Computed values

r²SCAN+rVV10 with HSE06 band edges gives WSi2N4 on PbFI a CBO (WSi₂N₄ relative to PbFI) of 1.24 eV.
r²SCAN+rVV10 with HSE06 band edges predicts that 1L-bismuth telluride/1L-bismuth oxybromide has a CBO (Bi₂Te₃ relative to BiOBr) of -0.150 eV.
r²SCAN+rVV10 with HSE06 band edges gives 1L-MoTeS/1L-W₀.₂₅Mo₀.₇₅Te₂ a CBO (MoTeS relative to W0.25Mo0.75Te2) of -0.921 eV.
r²SCAN+rVV10 with HSE06 band edges predicts that 1L-PtSSe/1L-WSTe has a CBO (PtSSe relative to WSTe) of -0.840 eV.
r²SCAN+rVV10 with HSE06 band edges gives 1L-calcium iodide/1L-gallium(II) sulfide a CBO (CaI₂ relative to GaS) of 1.09 eV.
r²SCAN+rVV10 with HSE06 band edges predicts that 1L-Bi₂Te₂Se/1L-molybdenum diselenide has a CBO (Bi₂Te₂Se relative to MoSe₂) of -1.16 eV.
r²SCAN+rVV10 with HSE06 band edges gives SnS2 on HfS2 a CBO (SnS₂ relative to HfS₂) of -0.0543 eV.
r²SCAN+rVV10 with HSE06 band edges predicts that 1L-zirconium nitride chloride/1L-molybdenum ditelluride has a CBO (ZrNCl relative to MoTe₂) of -0.864 eV.
r²SCAN+rVV10 with HSE06 band edges predicts that 1L-tungsten disulfide/1L-hafnium nitride chloride has a CBO (WS₂ relative to HfNCl) of 0.293 eV.
r²SCAN+rVV10 with HSE06 band edges gives GaTe on Mo0.75W0.25Te2 a CBO (GaTe relative to Mo₀.₇₅W₀.₂₅Te₂) of 0.124 eV.
r²SCAN+rVV10 with HSE06 band edges predicts that HfSe2 on phosphorene has a CBO (HfSe₂ relative to phosphorene) of -0.884 eV.
r²SCAN+rVV10 with HSE06 band edges gives WTe2 on WSSe a CBO (WTe₂ relative to WSSe) of -0.257 eV.